Calculated properties

1. rhombohedral VTi3C3N [R3m, #160], neutral C vacancy (Vac_C) (site 1 of 3), periodic cell with 32 atoms: HISS density of states within about 0.4 eV of the Fermi level 0.248 states/eV per atom
2. trigonal Pt2AuZn7 [P3m1, #156], Pt-site Co (CoPt) (8-fold site), on 1 of 6 sublattice sites: r2SCAN meta-GGA density of states within about 0.4 eV of the Fermi level 0.345 states/eV per atom
3. cubic ScZrCoZn [F-43m, #216]: optB88-vdW density of states within about 0.4 eV of the Fermi level 0.856 states/eV per atom
4. trigonal Hf3C2N [P-3m1, #164]: rMS-RPBEl density of states within about 0.4 eV of the Fermi level 0.150 states/eV per atom